Calculated properties

At the r2SCAN + T-matrix and Boltzmann transport level, the point defect Sc_Si in 3C-silicon carbide (N_defect = 1e20 cm^-3, charge state -1, free-carrier scattering omitted) (remark: this method missed its lab check on dopants that give free carriers; the defect's scattering is probably a little low; may not be converged in the phonon mesh) shows a lattice thermal conductivity κL at 200 K of 389 W/mK, a lattice thermal conductivity κL at 400 K of 197 W/mK and a lattice thermal conductivity κL at 600 K of 137 W/mK.